r2SCAN+U predicts that clinopyroxene CaFeGe2O6 (remark: has imaginary modes) has a minimum phonon frequency (negative if imaginary) of -189 1/cm, an upper limit of the phonon spectrum of 886 1/cm and an ωLO,max at Γ of 865 1/cm.